Calculations on the reaction Ge (adatom) + Al (top layer) → Ge (top layer) + Al (adatom) (incorporation of an adatom) on clean AlN (101̄0) (surface cell area 1.23 nm²) with HSE06-D3(BJ)//r²SCAN+rVV10 (remark: not checked against measurements) yield an incorporation energy (negative if favourable) of 1.23 eV.